With HSE06 (partly with r2SCAN force constants) + T-matrix and Boltzmann transport, we obtain for substitutional tungsten on the indium site in indium gallium zinc oxide (ZnInGaO<sub>4</sub>) (R3m) (ordered model, charge +2, 1 unpaired electron, no free-carrier scattering, 1e20 defects/cm³, averaged over directions) (remark: the same calculation in r2SCAN missed its lab check on dopants that give free carriers; the defect's scattering is probably a little low; leaves out scattering by the defect's spin or reorientation; the change in the bonds probably reaches beyond the atoms calculated; the real, disordered material conducts heat much less well) a κ<sub>ph</sub> at room temperature for a 20 nm phonon-boundary scattering length of 4.90 W/mK, a κ<sub>ph</sub> at room temperature for a 100 nm phonon-boundary scattering length of 8.08 W/mK and a κ<sub>ph</sub> at room temperature for a 1000 nm phonon-boundary scattering length of 13.2 W/mK.